compound & space group & method & remark & result \\
\hline
Ga$_{2}$Al$_{2}$As$_{3}$Sb & Fmm2 & DFT-PBEsol & - & direction-averaged hole mass m$_{h}$ (harmonic mean) 0.140 m_0; G$_{Hill}$ 37.70 GPa; Young's modulus (Voigt–Reuss–Hill average) 94.88 GPa; Poisson's ratio (Voigt–Reuss–Hill average) 0.258; H$_{V}$ (empirical estimate) 5.693 GPa \\
chalcopyrite ZnSiN$_{2}$ & - & DFT (LDA) & - & direction-averaged hole mass m$_{h}$ (harmonic mean) 1.148 m_0; G$_{Hill}$ 127.4 GPa; Young's modulus (Voigt–Reuss–Hill average) 320.8 GPa; elastic stiffness coefficient c$_{11}$ 331.2 GPa; elastic stiffness coefficient c$_{12}$ 158.3 GPa \\
Be$_{3}$ZnS$_{3}$Te & R3m & r2SCAN+rVV10 & - & direction-averaged hole mass m$_{h}$ (harmonic mean) 0.415 m_0 \\
CuGaSnTe4 & I-4 & HLE17 & - & direction-averaged hole mass m$_{h}$ (harmonic mean) 0.312 m_0 \\
PbCdSn2Se4 & C2/m & vdW-DF3-opt2 & doubtful: the gap is so narrow that the bands may be inverted & direction-averaged hole mass m$_{h}$ (harmonic mean) 0.186 m_0 \\
CsN$_{3}$ & P4/mmm & DFT (r2SCAN) & doubtful & direction-averaged hole mass m$_{h}$ (harmonic mean) 2.290 m_0 \\
BeHgS$_{2}$ & P$\bar{4}$m2 & GLLB-SC & - & direction-averaged hole mass m$_{h}$ (harmonic mean) 0.389 m_0 \\
K$_{4}$SiGeSb$_{4}$ & I222 & DFT-PBEsol & - & direction-averaged hole mass m$_{h}$ (harmonic mean) 0.559 m_0; G$_{Hill}$ 6.06 GPa; Young's modulus (Voigt–Reuss–Hill average) 16.31 GPa; Poisson's ratio (Voigt–Reuss–Hill average) 0.346; polycrystalline longitudinal elastic wave velocity v$_{l}$ 2.726 km s⁻¹ \\
CdMg$_{2}$Zn$_{2}$Se$_{5}$ & R3m & TASK & - & direction-averaged hole mass m$_{h}$ (harmonic mean) 0.559 m_0 \\
MgZn$_{3}$Hg$_{2}$O$_{6}$ & Pm & r2SCAN+D3(BJ)-ATM & doubtful & direction-averaged hole mass m$_{h}$ (harmonic mean) 1.134 m_0 \\
Li$_{2}$PtS$_{2}$ & Cmc2$_{1}$ & TASK & - & direction-averaged hole mass m$_{h}$ (harmonic mean) 1.062 m_0 \\
Ba$_{4}$Se$_{2}$STe & Pmmm & DFT (r2SCAN) & - & direction-averaged hole mass m$_{h}$ (harmonic mean) 0.553 m_0; largest normal-mode wavenumber at the simulation cell's Brillouin-zone center 184.8 cm^-1; mixing enthalpy with respect to Pmmm Ba$_{4}$Se$_{3}$Te and Pmmm Ba$_{4}$S$_{3}$Te -4.696 meV atom⁻¹ \\